compound	theory	remark	rate per path of descending the step by exchange (100 °C) [s⁻¹]	rate per path of descending the step by exchange (250 °C) [s⁻¹]	rate per path of descending the step by exchange (400 °C) [s⁻¹]
isolated Cu adatom at an Ta-alloyed B-type step edge on Cu(111) (Ta in alternate edge sites)	transition-state theory on RPBE with r2SCAN+rVV10's prefactor	the same calculation in r2SCAN+rVV10 missed its lab check on barriers; the adatom is metastable, as it's lower once it enters or rearranges the surface; the added element's arrangement is assumed; the prefactor is assumed, and may be tenfold off; only a scale, as the barrier is under 3 kT	1.6e+11	3.4e+11	5.1e+11